First-principles data

Q: What does HSE06 hybrid DFT give for a C-on-O substitution in orthorhombic barium orthosilicate (4c position, (x, y, z) = (0.49, 0.25, 0.58))?
A: The E(+/0) - E_VBM is 2.89 eV, the E_CBM - E(+/0) is 3.54 eV, the E(0/-) - E_VBM is 3.70 eV, the E_CBM - E(0/-) is 2.74 eV, the E(-/2-) - E_VBM is 4.36 eV and the E_CBM - E(-/2-) is 2.07 eV.

Task: estimate the HSE06 hybrid DFT result for N on S's site in Zn3Se2S [Cc].
Answer: E(0/-) - E_VBM 0.09 eV and E_CBM - E(0/-) 2.59 eV

Q: What does HSE06 hybrid DFT give for N on O's site next to Si on Ge's site in alpha-quartz GeO2 [P3121]?
A: The E(+/0) - E_VBM is 1.58 eV, the E_CBM - E(+/0) is 3.88 eV, the E(0/-) - E_VBM is 3.63 eV and the E_CBM - E(0/-) is 1.83 eV.

Task: estimate the r2SCAN with HSE06 band edges result for a C-on-O substitution in sodium palladium oxide Na2PdO2 [Immm].
Answer: E(+/0) - E_VBM 0.81 eV, E_CBM - E(+/0) 2.30 eV, E(0/-) - E_VBM 1.98 eV and E_CBM - E(0/-) 1.13 eV

Q: What does r2SCAN+rVV10 with HSE06 band edges give for a Sn-on-Bi substitution in orthorhombic bismuth(III) selenide [Pnma] (4c position, (x, y, z) = (0.01, 0.25, 0.17)) (remark: further charges may be stable)?
A: The E(+/-) - E_VBM is 0.61 eV and the E_CBM - E(+/-) is 0.92 eV.

Q: What does HSE06 hybrid DFT give for a complex of a Ca-on-Al substitution and a Zr-on-Al substitution in w-aluminum nitride?
A: The E(2+/+) - E_VBM is 0.14 eV, the E_CBM - E(2+/+) is 5.46 eV, the E(+/0) - E_VBM is 0.63 eV, the E_CBM - E(+/0) is 4.96 eV, the E(0/-) - E_VBM is 5.09 eV and the E_CBM - E(0/-) is 0.51 eV.

Task: estimate the r2SCAN with HSE06 band edges result for V vacancy in Zn2VN3 [Cmc21].
Answer: E(3+/+) - E_VBM 0.97 eV, E_CBM - E(3+/+) 1.37 eV, E(-/3-) - E_VBM 2.33 eV and E_CBM - E(-/3-) 0.02 eV

Q: What does HSE06 hybrid DFT give for Ba on K's site in KNaTe [Pnma] (remark: further charges may be stable)?
A: The E(+/0) - E_VBM is 2.84 eV and the E_CBM - E(+/0) is 0.06 eV.

Q: What does HSE06 hybrid DFT give for Si on the N site in YSi3N5 [P212121] (4a position with (x, y, z) = (0.18, 0.7, 0.7)) (remark: further charges may be stable)?
A: The E(3+/2+) - E_VBM is 1.18 eV, the E_CBM - E(3+/2+) is 3.97 eV, the E(2+/+) - E_VBM is 1.59 eV, the E_CBM - E(2+/+) is 3.55 eV, the E(+/-) - E_VBM is 2.89 eV and the E_CBM - E(+/-) is 2.26 eV.

Task: estimate the r2SCAN with HSE06 band edges result for a Zr-on-La substitution in lanthanum zinc arsenide LaZn3As3 [Pnma] (remark: further charges may be stable).
Answer: E(+/0) - E_VBM 0.41 eV and E_CBM - E(+/0) 0.03 eV

Task: estimate the r2SCAN with HSE06 band edges result for Cl on O's site in gamma-Ca2SiO4 [Pnma] (site 8d at 0.16 0.56 0.3).
Answer: E(+/-) - E_VBM 4.86 eV and E_CBM - E(+/-) 1.07 eV

Task: estimate the HSE06 hybrid DFT result for a Mg-on-Sb substitution in rhombohedral antimony(III) telluride [R-3m].
Answer: E(0/-) - E_VBM 0.00 eV and E_CBM - E(0/-) 0.45 eV